Computed values

Task: estimate the DFT-PBEsol result for Ba$_{7}$SrPb$_{2}$Te$_{10}$ (Amm2).
Answer: mean atomic volume 39.9 Å³ per atom

Task: estimate the DFT-PBEsol result for a $\mathrm{Ni_{Co}}$ center in delafossite PtCoO$_{2}$ (doped with 14.3% nickel).
Answer: electronic DOS in a window of about ±0.4 eV centered on the Fermi energy 0.312 states/eV per atom, spin polarization near E$_{F}$ 23.11 %, net spin magnetization integrated over the cell 1.216 μ_B and maximum site-projected spin moment 0.864 μ_B

Task: estimate the DFT-r2SCAN result for a neutral $\mathrm{V_{Cr}}$ center in TiCrC$_{2}$ (P6$_{3}$/mmc) (32 atoms/cell).
Answer: average outward movement of the atoms coordinating the defect site -0.243 Å and max. displacement of host atoms 0.359 Å

Task: estimate the DFT-PBEsol result for a film with its surfaces parallel to the (101) planes of Y$_{5}$RuAg$_{4}$ (approximately 10 Å thick, indexed in the ordered unit cell, with Zn on the outermost Ag sites).
Answer: mean distance to the closest neighbouring atom 2.929 Å, distance between the outermost atomic planes 9.811 Å and first-neighbor distance from a substitutional site to the film's host atoms 2.925 Å

Task: estimate the DFT-PBEsol result for a $\mathrm{Si_{P}}$ center (site 2 of 3) in Al$_{6}$AsP$_{5}$ (Cm) (substitution level 1/15).
Answer: energy of substitution 2.63 eV

Task: estimate the SG4 result for I substituting for Te (6-fold site) in Bi2Te3-type In2Te3 (R-3m) (1 in 21) (remark: doubtful: it includes the strain energy of another functional's geometry).
Answer: energy of substitution -0.09 eV

Task: estimate the DFT-PBEsol result for Cr$_{2}$CoB$_{2}$ (101) (P4/mbm) (9.1 Å thick layer) (remark: doubtful).
Answer: electronic DOS in a window of about ±0.2 eV centered on the Fermi energy 0.961 states/eV per atom, spin polarization near E$_{F}$ -17.32 % and maximum site-projected spin moment 1.956 μ_B

Task: estimate the DFT (LDA) result for the (110) surface of MgPd2Ga (Fm-3m) (4.4 Å film).
Answer: calculated band gap E$_{g}$ 0.00 eV